First-principles data

ordered Hf0.75Zr0.25O2 [P-4m2, #115] | HSE06@PBE | theoretical widest gap near the Fermi level: 6.396 eV | theoretical gap between filled and empty levels: 6.396 eV
Al6P2AsSb3 [Pmm2, #25], neutral vacancy on the Al sublattice (V_Al) (site 1 of 6), 24 atoms per supercell | DFT (PBEsol) | theoretical widest gap near the Fermi level: 0.658 eV | theoretical gap between filled and empty levels: 0.000 eV
ordered W0.5Mo0.5SeTe [P3m1, #156] | LAK | theoretical widest gap near the Fermi level: 0.890 eV | theoretical gap between filled and empty levels: 0.890 eV
CdZn2S3 [R3] | mBJ | theoretical widest gap near the Fermi level: 3.159 eV | theoretical gap between filled and empty levels: 3.159 eV